First-principles data

dissociation of adsorbed CH3OH into adsorbed CH2OH and H on F-precovered Ir(111) (3.9 F atoms per nm²), surface cell area 1.03 nm² by rev-vdW-DF2 → C-H bond length in the transition state (breaking bond) 1.47 Å, ν_imag of the transition state (magnitude, slab frozen) 723 cm⁻¹, net Bader charge on the adsorbate in the activated complex 0.26 e, E_ZPE(TS) − E_ZPE(IS) -0.14 eV
CH3CNC(ads) → CH2CNC(ads) + H(ads) on the Rh(111) surface by rev-vdW-DF2 → C-H bond length in the transition state (breaking bond) 1.54 Å, ν_imag of the transition state (magnitude, slab frozen) 840 cm⁻¹, net Bader charge on the adsorbate in the activated complex -0.51 e, E_ZPE(TS) − E_ZPE(IS) -0.14 eV
the reaction PhMe* → cyclo[C(CH2)CHCHCHCHCH]* + H* on Mo(110) by rev-vdW-DF2 → C-H bond length in the transition state (breaking bond) 1.47 Å, ν_imag of the transition state (magnitude, slab frozen) 908 cm⁻¹, net Bader charge on the adsorbate in the activated complex -1.06 e, E_ZPE(TS) − E_ZPE(IS) -0.13 eV
CH3C(O)NCH(ads) → CH3C(O)NC(ads) + H(ads) on the Ru(10-15) surface by rev-vdW-DF2 → C-H bond length in the transition state (breaking bond) 1.52 Å, ν_imag of the transition state (magnitude, slab frozen) 837 cm⁻¹, net Bader charge on the adsorbate in the activated complex -0.89 e, E_ZPE(TS) − E_ZPE(IS) -0.13 eV